Simulation summary

With r2SCAN+rVV10, we obtain for the (111) surface of TiNbRu2 [Fm-3m] a surface energy of 2.9 J m-2.

Calculations on the (11-1) surface of Sr2LuNbO6 [P21/c] with DFT-r2SCAN yield a surface energy of 1.2 J m-2.

With DFT-r2SCAN, we obtain for the (11-20) surface plane of Al7 B1 Cu8 O16 [#166] (remark: perhaps lowered by a distortion) a surface energy of 1.0 J m-2.

Calculations on the (21-30) surface of Ta2Mn3Ir [P63/mmc] with DFT-r2SCAN yield a surface energy of 2.6 J m-2.

Calculations on the (101) surface plane of Cu1 Hf1 Ir1 [#74] with DFT-r2SCAN yield a surface energy of 2.2 J m-2.

Calculations on the (001) surface plane of La4 O2 Si1 [#139] with DFT-r2SCAN yield a surface energy of 0.8 J m-2.

With r2SCAN+rVV10, we obtain for the (10-1) surface of InGa7Se20 [Cm] (remark: may be polar) a surface energy of 0.2 J m-2.

With DFT-r2SCAN, we obtain for the (0001) surface plane of Hf1 N1 Zr4 [#194] a surface energy of 1.9 J m-2.

Calculations on the (021) surface of Ta11MoSi24 [C2] with DFT-r2SCAN yield a surface energy of 2.2 J m-2.

Calculations on the (101) surface plane of Mg1 Rh3 [#44] with DFT-r2SCAN yield a surface energy of 1.9 J m-2.

With DFT-r2SCAN, we obtain for the (101) surface of PuSi [Pnma] a surface energy of 1.3 J m-2.

With DFT-r2SCAN, we obtain for the (011) surface plane of N2 W1 Y1 [#62] a surface energy of 2.0 J m-2.

Calculations on the (311) surface of ZnV2O4 [Fd-3m] with DFT-r2SCAN yield a surface energy of 1.6 J m-2.

Calculations on the (20-1) surface of Cs2PbBi2 [C2/m] with r2SCAN+rVV10 yield a surface energy of 0.2 J m-2.

Calculations on the (0001) surface plane of Co3 Pd1 [#194] with DFT-r2SCAN yield a surface energy of 2.0 J m-2.

Calculations on the (113) surface plane of O5 Sr1 Ti2 [#63] with DFT-r2SCAN yield a surface energy of 0.8 J m-2.